DFT results

Within LDA+U, CuClI (P1) (P1 order with 50% unlike pairs) (remark: doubtful: it includes the strain energy of another functional's geometry) is found to have a total energy with respect to the P-1 configuration with 54% unlike-atom pairs of 10.49 meV atom⁻¹.